PET-OMAD-S (machine-learned potential) gives PbSrTa$_{2}$O$_{6}$ [P4/mmm] (biaxial ε$_{∥}$ = +0.75%, (110) plane) a volume per atom of 13.2 Å³/atom.
GGA-PBEsol gives Na$_{2}$Cl$_{3}$ [R-3c] an enthalpy of formation of -1.25 eV per atom.
GGA-PBEsol gives hcp samarium metal (remark: without LO-TO splitting) a highest-frequency Γ mode without LO–TO splitting of 90 cm^-1.
SCAN predicts that Fe [I4/mmm] (+4.5% shear strain between [100] and [001]) has an electronic density of states near the Fermi level (within about 0.4 eV) of 1.056 states/eV per atom and a highest spin magnetic moment among all atomic sites of 2.186 μB. In the lab, unstrained Fe (γ (fcc)) shows an ordered moment of 0.7 μB (for Fe, precipitates in fcc copper, 1.5-4.6 K, neutron diffraction).
AM05 gives In5AlP6 [Cm] a computed minimum direct band gap of 0.919 eV.
PET-MAD-S 1.6 (machine-learned potential) predicts that BiNb$_{2}$Ge$_{2}$Sb [P4mm] (biaxial ε$_{∥}$ = +1.6%, (100) plane) has a volume per atom of 20.2 Å³/atom.
GGA-PBE gives a free-standing 2D crystal of HfTaSe$_{2}$Te$_{2}$ an electronic density of states near the Fermi level (within about 0.2 eV) of 0.469 states/eV per atom.
Stillinger-Weber (force field) gives monoclinic HgZn3SeSTe2 [Cm, monoclinic] a G$_{VRH}$ of 25.85 GPa, a Hill-averaged Young's modulus of 68.77 GPa, a Poisson's ratio from the Hill-averaged bulk and shear moduli of 0.330, a polycrystalline P-wave velocity of 4.094 km s⁻¹, an aggregate shear-wave velocity V$_{S}$ of 2.061 km s⁻¹ and a θ$_{D}$^el of 232.2 K.
r2SCAN+D3(BJ) predicts that tungsten(IV) telluride (WTe$_{2}$) [Pmn2$_{1}$] (under uniaxial strain of +2% in the [010] direction, other dimensions fixed) has an electronic density of states near the Fermi level (within about 0.4 eV) of 0.244 states/eV per atom, a ΔE vs. the undeformed cell of 5.525 meV atom⁻¹ and a uniaxial normal stress (compression negative) of 3.269 GPa.
GGA-PBE gives AgCu$_{2}$Sb [P3m1] (under uniaxial strain of +1.5% in the [11-20] direction, other dimensions fixed) a computed energy gap of 0.00 eV.
PBE+D3(BJ) predicts that GaAl2PAs2 [P3m1] (at 0.5 GPa) has a computed energy gap of 1.33 eV.
GGA-PBE predicts that Mg$_{3}$ZnO$_{4}$ [P4/mmm] (remark: without LO-TO splitting) has a highest-frequency Γ mode without LO–TO splitting of 591 cm^-1.
MACE-MPA-0 (machine-learned potential) predicts that BaSrRu$_{2}$O$_{6}$ [Fm-3m] has a G$_{VRH}$ of 60.95 GPa, a Hill-averaged Young's modulus of 162.8 GPa, an elastic constant C$_{11}$ of 230.1 GPa, an elastic constant C$_{12}$ of 132.1 GPa, an elastic constant C$_{44}$ of 70.55 GPa and a Poisson's ratio from the Hill-averaged bulk and shear moduli of 0.335.
r²SCAN gives Cs2K3CuO2Te [P-4m2] an enthalpy of formation of -1.19 eV per atom.
SevenNet-0 (machine-learned potential) gives BaGd [Pm-3m] (biaxial ε$_{∥}$ = +2%, (001) plane) a volume per atom of 45.0 Å³/atom.
RPBE predicts that LaYAl$_{2}$O$_{6}$ [P4/mmm] has a volume per atom of 10.9 Å³/atom.